DFT results

compound & symmetry & theory & remark & formation energy per atom [eV atom⁻¹] \\
\hline
Ti3MoSi8 & Amm2 & BLYP & - & -0.2 \\
NbReSTe3 & P3m1 & rev-vdW-DF2 & - & -0.2 \\
ordered Sn0.5Ge0.5Te & Cm, no. 8 & MACE-MPA-0 (machine-learned potential) & - & -0.2 \\
Sc2MnIr5B2 & P4/mbm & DFT (PBE) & - & -0.7 \\
SnReS4 & P-6m2 & rev-vdW-DF2 & - & -0.3 \\
CoMo2 & Fmmm & LAK & doubtful: it includes the strain energy of another functional's geometry & 0.3 \\
Cs4GaVCl12 & R-3m, no. 166 & SevenNet-0 (machine-learned potential) & - & -1.6 \\
Li4Tl2CS & R-3m, no. 166 & AM05 & - & 0.0 \\